Simulation summary

With DFT-PBEsol, we obtain for In substituting for Nb in NbPd2 in Immm (1 in 9) a density of states within about 0.4 eV of the Fermi level of 0.659 states/eV per atom.